Task: estimate the PBEsol result for a neutral vacant Al site in AlIn2MgSr (No. 119) (calculated in a cell of 25 atoms).
Answer: electronic DOS in a window of about ±0.4 eV centered on the Fermi energy 0.405 states/eV per atom

Q: What does LDA give for NiFe3 (No. 225)?
A: The average volume per atom is 10.6 A^3/atom.

Task: estimate the r²SCAN result for the (10-10) surface of LiSbF6 (R-3) (4.5 Å film).
Answer: specific surface energy 1.56 J/m²

Task: estimate the HSE06 result for NaB6C (Amm2).
Answer: calculated bandgap 2.47 eV

Task: estimate the LAK result for Re substituting for Sn in rock-salt SnTe (Fm-3m) (1 in 16).
Answer: maximum spin magnetic moment on a single atom 0.957 μB

Q: What does r2SCAN+SOC give for the PdVNb6(100) surface (No. 139) (6.9 Å thin film)?
A: The electronic DOS in a window of about ±0.2 eV centered on the Fermi energy is 1.166 states/eV per atom.

Task: estimate the LDA result for a neutral Cu interstitial in Zr3NiCu2Al3 (P31m) (27-atom cell).
Answer: electronic DOS in a window of about ±0.4 eV centered on the Fermi energy 0.583 states/eV per atom

Q: What does r²SCAN give for SnMnLi2Se4 (No. 82)?
A: The length of lattice vector a is 5.958 Å and the unit cell dimension c is 11.51 Å.